Calculated properties

compound; symmetry; case; functional; remark; lowest optical phonon frequency at Γ (imaginary shown as negative) [1/cm]
hexagonal AsBaLi; P6̄m2; biaxially strained by +1.2% in the (0001) plane; r²SCAN; doubtful; 79.78